Computed values

| compound | space group | method | result |
|---|---|---|---|
| ordered Ti2Ga0.5Al0.5 | P4/mmm | r²SCAN | plasma frequency ωp 3.59 eV; square root of the mean-square Fermi velocity 3.83 ×10⁵ m/s; ρλ 15.4 ×10⁻¹⁶ Ω m²; smallest principal plasma frequency 1.49 eV; maximum Drude plasma frequency 4.27 eV; resistivity–mean free path product along the best axis 11.0 ×10⁻¹⁶ Ω m² |
| Ni5Cu3 | Cmmm | r²SCAN | plasma frequency ωp 5.84 eV; square root of the mean-square Fermi velocity 4.32 ×10⁵ m/s; ρλ 8.06 ×10⁻¹⁶ Ω m²; smallest principal plasma frequency 5.76 eV; maximum Drude plasma frequency 5.96 eV; resistivity–mean free path product along the best axis 7.49 ×10⁻¹⁶ Ω m² |
| ordered Ni3Ge0.8Si0.2 | P4/mmm | r²SCAN | plasma frequency ωp 1.85 eV; square root of the mean-square Fermi velocity 1.75 ×10⁵ m/s; ρλ 29.8 ×10⁻¹⁶ Ω m²; smallest principal plasma frequency 1.64 eV; maximum Drude plasma frequency 1.94 eV; resistivity–mean free path product along the best axis 25.9 ×10⁻¹⁶ Ω m² |
| Y5GaS4 | I4/m | r²SCAN | plasma frequency ωp 3.87 eV; square root of the mean-square Fermi velocity 6.66 ×10⁵ m/s; ρλ 22.3 ×10⁻¹⁶ Ω m²; smallest principal plasma frequency 3.61 eV; maximum Drude plasma frequency 4.33 eV; resistivity–mean free path product along the best axis 18.1 ×10⁻¹⁶ Ω m² |
| ZrPd7Sb2 | I4/mmm | r²SCAN | plasma frequency ωp 2.93 eV; square root of the mean-square Fermi velocity 4.24 ×10⁵ m/s; ρλ 29.7 ×10⁻¹⁶ Ω m²; smallest principal plasma frequency 2.51 eV; maximum Drude plasma frequency 3.12 eV; resistivity–mean free path product along the best axis 26.2 ×10⁻¹⁶ Ω m² |
| Sr4Mg3Rh2 | C2/m | r²SCAN | plasma frequency ωp 3.00 eV; square root of the mean-square Fermi velocity 4.05 ×10⁵ m/s; ρλ 23.7 ×10⁻¹⁶ Ω m²; smallest principal plasma frequency 2.44 eV; maximum Drude plasma frequency 3.25 eV; resistivity–mean free path product along the best axis 20.0 ×10⁻¹⁶ Ω m² |
| Ti2Co2PdAl5 | P4/mbm | r²SCAN | plasma frequency ωp 2.99 eV; square root of the mean-square Fermi velocity 3.87 ×10⁵ m/s; ρλ 22.5 ×10⁻¹⁶ Ω m²; smallest principal plasma frequency 2.93 eV; maximum Drude plasma frequency 3.10 eV; resistivity–mean free path product along the best axis 20.5 ×10⁻¹⁶ Ω m² |
| ZrCuAgAl | F-43m | r²SCAN | plasma frequency ωp 5.30 eV; square root of the mean-square Fermi velocity 7.52 ×10⁵ m/s; ρλ 13.2 ×10⁻¹⁶ Ω m² |